Simulation summary

| compound | symmetry | case | functional | remark | result |
|---|---|---|---|---|---|
| a-InGaZnO4 at a low density of 5.53 g/cm³ | - | Zn atom (bonded to 4 O at 1.96 to 2.06 Å), defect-free, quenched sample 2 | HSE06 on r²SCAN geometries | such values missed their lab check; a learned potential made the glass; the sign means little, as η is near 1 | ⁶⁷Zn quadrupole coupling constant (C_Q) -11.0 MHz |
| Mo_2 cluster supported on a MoSe2 monolayer | - | lowest form found, unreacted with the surface | r²SCAN+rVV10 | this method missed its lab check; rests on an intact structure that is metastable against reacting with the surface | binding energy per atom relative to isolated adatoms (positive = bound) 0.99 eV; energy to remove one atom from the cluster as an isolated adatom 1.99 eV; E_form per atom (vs. bulk metal) 4.03 eV; E_bind per atom, free-atom reference (positive = stable) 1.96 eV |
| SiH2* on the Si-terminated hexagonal MoSi2(10-11) surface | - | - | r²SCAN+rVV10//rev-vdW-DF2 | the same calculation in rev-vdW-DF2 missed its lab check; some starts fell apart, so it may be short-lived | formation energy (reference species: SiH4(g), H2(g)) -0.85 eV |
| intermetallic Al3Sc | Pm-3m | L12 structure, in shear on (111) along [11-2], other stresses relaxed | r2SCAN | - | smallest aluminum–aluminum separation at maximum stress between atoms that were neighbours at zero strain 2.85 Å; max. Al-Al interatomic distance at max. stress (zero-strain neighbor list) 3.26 Å; minimum Al–Sc distance at maximum stress among atoms that are neighbors in the unstrained crystal 2.85 Å; d_max(Al–Sc) at peak stress over pairs that are neighbors at zero strain 3.26 Å |
| gas-phase reaction Ru(tmm)(CO)2 + C6H5OH → RuH(OC6H5)(tmm)(CO)2 | - | second reactant: a molecular model of a phenolic hydroxyl; surface modeled: an oxidised carbon mask, or a resist; tmm: trimethylenemethane | PW6B95-D3(BJ)//ωB97X-D3(BJ) | not checked against measurements | ΔH‡(298 K) relative to separated reactants on the triplet surface 235.6 kJ/mol |
| clean W(110) single-crystal surface | - | ordered monolayer of the sulfonic acid C6H6O3S (R-SO3H → RSO3* + ½ H2, R = phenyl), 3.54 molecules per nm², 1 per cell | rev-vdW-DF2 | this kind of calculation missed its lab check; such tilts were far too large | chain tilt angle from the surface normal 1 deg |
| beta-SiC | - | Rh incorporated on the Si sublattice (Rh(Si)), in its lowest form at each charge | HSE06 | the spin is unsure; not checked against measurements | (0/-1) charge transition level above the VBM at +1.5% hydrostatic volume change 2.173 eV |
| interstitial oxygen in amorphous indium gallium oxide (In:Ga = 1:1) | - | at a site where it rests at charge 0 as a peroxide ion, with O bonded to Ga at 1.97 Å, In at 2.23 Å, In at 2.53 Å, and O bonded to Ga at 1.85 Å, In at 2.34 Å, Fermi level at the conduction band minimum, against ½O2 | HISS | a learned potential made the glass; not checked against measurements, and a related check on crystals missed; a single hole may be bound too weakly; one site in one model | charged-state formation energy (q = -1) 0.66 eV |
| CH2NH2 adsorbate on Rh(111) | - | - | optB88-vdW//rev-vdW-DF2 | the same calculation in rev-vdW-DF2 missed its lab check | E_form (ref. CH4(g), NH3(g), H2(g)) 0.11 eV |
| EI fragmentation Ru(PF3)2 + e⁻ → [PF3]⁺ + Ru(PF3) + 2e⁻ (gas phase) | - | - | PBE0-D3(BJ)//ωB97X-D3(BJ) | not checked against measurements; a ground state's spin is unsure | 0 K thermochemical limit for the reaction 12.91 eV |
| gas-phase reaction BiH2Ph → BiH + C6H6 | - | - | PBE0-D3(BJ) | not checked against measurements; spin-orbit coupling is treated only roughly | reaction enthalpy change, ΔH_rxn (298 K) -21.0 kJ/mol; reaction entropy at 298 K and 1 bar 106 J/(mol K) |
| monoclinic HfO2 | - | P incorporated on the O sublattice (P(O)), on the O site with 4 Hf neighbours at a mean 2.20 Å, net spin 1 μB at charge +4 and 0 μB at charge +3 | r²SCAN + one-dimensional multiphonon theory with HSE06 coupling | it has rearranged away from the named sites; one charge is never the lowest (negative U); the host also self-traps holes; the repulsion is overstated; such values missed their lab check badly, and real capture can be far faster | hole capture cross section by direct multiphonon emission at 300 K for the defect in charge state +3 1.5e-22 cm² |
| amorphous In-Ga-Zn oxide (In:Ga:Zn = 2:2:1) | - | O atom (bonded to 1 In, 1 Ga and 2 Zn; 3.42 Å from the defect) at interstitial H (charge -1; as a hydroxyl; nearest metals Zn at 2.5 Å, In at 2.6 Å, In at 2.6 Å, Zn at 2.9 Å and Ga at 3.0 Å) | LAK on r²SCAN geometries | such values missed their lab check; a learned potential made the glass; metals trap two of the electrons, and in HSE06 such forms are almost never as stable as charge +1; includes a lasting rearrangement of the glass | C_Q(¹⁷O) 1.81 MHz |
| two-atom system of uncharged I and Ir in free space | - | lowest electronic state found, head-on collision, by centre-of-mass energy | scalar-relativistic r²SCAN | not checked against measurements; lacks spin-orbit coupling, which matters here | internuclear separation at closest approach for E = 1 eV 1.941 Å; internuclear separation at closest approach for E = 3 eV 1.870 Å; internuclear separation at closest approach for E = 10 eV 1.720 Å; internuclear separation at closest approach for E = 30 eV 1.523 Å; internuclear separation at closest approach for E = 100 eV 1.268 Å |
| intermetallic CaCu4In | F-43m | r2SCAN structure | LAK + Boltzmann transport with a constant mean free path | not checked against measurements | orbital MR (B ⊥ I, Bλ = 100 T nm, three-axis average) 1.0 %; orbital MR (B ⊥ I, Bλ = 1000 T nm, three-axis average) 29 %; longitudinal orbital magnetoresistance Δρ/ρ at Bℓ = 100 T nm, averaged over three axes 0.51 %; longitudinal orbital magnetoresistance Δρ/ρ at Bℓ = 1000 T nm, averaged over three axes 11 % |
| short-circuited Ru(0001)/Hf0.5Zr0.5O2(111)/Ru(0001) capacitor with a polar Pca2_1 film | - | 6 cation planes thick, ordered alloy, hcp Ru strained to fit the film, abrupt single-domain model, polarization counted from cubic fluorite, with 1/2 O added and 1/2 H added for each outermost cation at its top interface, polarized toward the top interface, planes counted from the interface that the polarization points away from | r²SCAN+rVV10 | not checked against measurements; the film became distorted at an interface | average Bader charge of the cations in cation plane 1 2.58 e; average Bader charge of the cations in cation plane 2 2.67 e; average Bader charge of the cations in cation plane 3 2.67 e; average Bader charge of the cations in cation plane 4 2.67 e; average Bader charge of the cations in cation plane 5 2.67 e; average Bader charge of the cations in cation plane 6 2.61 e |